Al2As5B2In [Cm, no. 8], (010) slab, 7.5 Å film by DFT-HSE06 → ionization potential 5.6 eV
Cu2GeHgS3Te [Cm, no. 8], (010) slab, 4.0 Å film by HISS+SOC → ionization potential 6.5 eV
Br5Cs2Li3 [C2/m, no. 12], (010) slab, 4.3 Å film by HISS+SOC → ionization potential 7.6 eV
InScSe2 [R-3m, no. 166], (11-20) slab, 5.8 Å film by DFT-r2SCAN → ionization potential 4.4 eV